MPB, on r²SCAN with the gap of HSE06 run on orthorhombic LiSi2N3 (Cmc21) finished: least pitch of two waveguides at 633 nm = 1171 nm
MPB, on r²SCAN with the gap of HSE06 run on wolframite InTaO4 (P2/c) finished: least pitch of two waveguides at 633 nm = 1011 nm
MPB, on r²SCAN with the gap of G0W0@r²SCAN run on tetragonal WBaO4, gap: G0W0, wavelength: 633, height: 127 finished: least pitch of two waveguides at 633 nm = 1493 nm
MPB, on r²SCAN with the gap of HSE06 run on rhombohedral W2Zn2SrBa3O12 (R3m) finished: least pitch of two waveguides at 633 nm = 982 nm
MPB, on r²SCAN with the gap of HSE06 run on monoclinic TaLaBa2O6 (C2/m) finished: least pitch of two waveguides at 633 nm = 1077 nm
MPB, on r²SCAN+rVV10 with the gap of HSE06 run on rhombohedral Ca4TeSe3 (R3m) finished: least pitch of two waveguides at 633 nm = 1045 nm
MPB, on r²SCAN with the gap of HSE06 run on rhombohedral SnLiBr3 (R3c) finished: least pitch of two waveguides at 633 nm = 983 nm